Simulation summary

V_O + H, one H captured by an O vacancy, in amorphous InGaSnZnO (In:Ga:Sn:Zn = 2:1:1:2), mean of the values at the individual sites by HSE06 + transition-state theory with r2SCAN prefactors (remark: a learned potential made the glass; not checked against measurements) -> log10(k/s⁻¹) of the lowest-barrier metal-to-metal H hop at 100 °C, q = +1 -6.5, log10(k/s⁻¹) of the lowest-barrier metal-to-metal H hop at 250 °C, q = +1 -0.7, log10(k/s⁻¹) of the lowest-barrier metal-to-metal H hop at 400 °C, q = +1 2.5
interstitial F in amorphous In-Zn oxide (In:Zn = 1:5), mean over sites by r2SCAN + transition-state theory (remark: a learned potential made the glass; not checked against measurements; a lower hop is often missed; one hop doesn't show how mobile it is) -> log10 k_hop for F relocating by its lowest-barrier hop, k in s⁻¹, q = -1, 100 °C 0.9, log10 k_hop for F relocating by its lowest-barrier hop, k in s⁻¹, q = -1, 250 °C 4.4, log10 k_hop for F relocating by its lowest-barrier hop, k in s⁻¹, q = -1, 400 °C 6.4
oxygen vacancy in amorphous indium–tungsten oxide (In:W atomic ratio 14:1), mean of the values at the individual sites by HISS + transition-state theory with r2SCAN prefactors (remark: a learned potential made the glass; not checked against measurements; leaves out hops that are too fast for the theory, which lowers the mean) -> lg(k/s⁻¹) of lowest-barrier vacancy hopping at 100 °C in charge state +2 3.9, lg(k/s⁻¹) of lowest-barrier vacancy hopping at 250 °C in charge state +2 6.4, lg(k/s⁻¹) of lowest-barrier vacancy hopping at 400 °C in charge state +2 7.9
single H trapped at an O vacancy in amorphous Ga–Sn–O with an Ga:Sn cation ratio of 1:1, mean of the values at the individual sites by HISS + transition-state theory with r2SCAN prefactors (remark: a learned potential made the glass; not checked against measurements) -> log10(k/s⁻¹) for the lowest-barrier M–H → hydroxyl conversion at 100 °C, q = +1 -3.7, log10(k/s⁻¹) for the lowest-barrier M–H → hydroxyl conversion at 250 °C, q = +1 1.0, log10(k/s⁻¹) for the lowest-barrier M–H → hydroxyl conversion at 400 °C, q = +1 3.7